Crystal, Space group, System, Method, Remark, Result, experiment
BiSbSe3, R3m, "freestanding sheet, 2 monolayers", PBE+D3(BJ), doubtful, valence band maximum below the vacuum level 5.32 eV, -
Mg3ZnSn2O8, R-3m, "Al substituting for Sn, 1 in 4", PBEsol, -, length of lattice vector a 6.026 Å; lattice parameter c 14.68 Å; average nearest-neighbor distance at the 4-coordinate dopant site 1.827 Å; relative change in volume per atom -3.183 %, -
MnPS3, C2/m, "Zn substituting for Mn, 1 in 6", LDA, -, total spin moment ms of the cell 4.999 Bohr magnetons; largest local spin magnetic moment μ_spin 4.072 Bohr magnetons, -
filled skutterudite LaOs4P12, -, "Te at the P position (TeP), 1 out of 24", PBEsol, doubtful, "near-Fermi-level density of states (DOS, window half-width ≈ 0.4 eV) 0.129 states/eV per atom", -
CdZnS2, R3m, "(11-20) surface, 7.9 Å film", LDA, -, valence band maximum below the vacuum level 6.24 eV, -
w-InN(10-10) slab, -, film thickness 6.1 Å, HSE06, -, electron affinity (EA) 4.25 eV, InN (P63mc): electron affinity = 5.7 eV
Bi2SSeTe, R3m, "sheet, 3 layers", HSE06@PBE, doubtful, electron affinity (EA) 5.42 eV, -
CsSbF6, R-3, "(11-20) surface, 8.2 Å film", PET-OMAD-S (machine-learned potential), -, specific surface energy 0.06 J/m^2, -